Simulation summary

At the HSE06 level, the neutral V_Ta defect (next to 2 Mo, 2 Ta and 4 W) in Ta3W3Mo2 (Amm2, No. 38) (32-atom simulation cell) shows an average DOS within approximately ±0.4 eV of the Fermi level of 0.532 states/eV per atom. At the vdW-DF2 level, the Te_Sb defect in In4N2PSb (Amm2, No. 38) (1 out of 4) (remark: doubtful: it includes the strain energy of another functional's geometry) shows an energy of substitution of -0.56 eV. According to HSE06, Mo substituting for Cr in HfCrAl6 (P4/mmm) (1 in 4) has an average DOS within approximately ±0.4 eV of the Fermi level of 0.237 states/eV per atom, a spin polarisation near the Fermi level of -28.32 %, a net spin magnetic moment per cell of 9.294 μ_B and a max. atomic spin moment ms of 3.518 μ_B. According to PBEsol, Au2In2SnBi (R3m, No. 160) has a lowest optical-branch frequency at the BZ center (negative for an imaginary mode) of 31.79 cm-1. At the r²SCAN level, the Ti_La defect (8-fold site) in monoclinic lanthanum oxyorthosilicate (1 out of 8) shows an energy of substitution of 3.89 eV. According to PBEsol, Mg2Cd6TeSSe6 (P1, No. 1) has a computed energy band gap of 0.91 eV. According to PBEsol, the neutral V_Ru defect in Ti3RuCu2 (P4/mmm, No. 123) (vs. pure elements, 24 atoms/cell) has a formation energy of 2.72 eV. According to rVV10, Se substituting for Cl (site 1 of 3) in Ru2Cl5Br (Amm2) (1 in 20) has an energy of substitution of 0.92 eV. According to BEEF-vdW, HfZrH4S4 (C2/m) has a bulk modulus of 18 GPa. At the WC level, the Ir_Si defect in beta-silicon nitride (P63/m, No. 176) (1 out of 18) shows a net spin magnetic moment per cell of 1 μ_B and a max. atomic spin moment ms of 0.394 μ_B. According to mBEEF, the Cl_Se defect (3-fold site) in Sb6Se4Te5 (C2/m, No. 12) (1 out of 12) (remark: doubtful: it includes the strain energy of another functional's geometry) has an energy of substitution of -0.51 eV. According to HSE06@PBE, the (0 0 1) surface of potassium hexafluoroantimonate(V) (KSbF6) (Fm-3m, No. 225) (film thickness 4.5 Å) has a computed direct band gap of 7.956 eV. According to PBEsol, the neutral V_Nb defect (site 2 of 5) in Nb14FePt (P4/mmm, No. 123) (vs. pure elements, 32 atoms/cell) has a formation energy of 2.86 eV. At the SG4 level, O substituting for N (site 1 of 3) in Ta3V2N5 (P-6m2) (1 in 20) shows an average DOS within approximately ±0.4 eV of the Fermi level of 0.136 states/eV per atom. According to r²SCAN, a freestanding sheet of ZrPtSe2Te2 (Cm, No. 8) (1-layer) (remark: doubtful: it includes the strain energy of another functional's geometry) has an E_f of -0.82 eV/atom. According to HSE06, the Br_Te defect in wurtzite magnesium telluride (1 out of 18) (remark: doubtful: the k-mesh, or the interpolation on it, may be too coarse) has a computed width of the largest electronic gap close to EF of 2.675 eV, a net spin magnetic moment per cell of 1 μ_B and a max. atomic spin moment ms of 0.023 μ_B. When undoped MgTe (β, wurtzite, P63mc) is measured, the band gap is 3.49 eV (direct).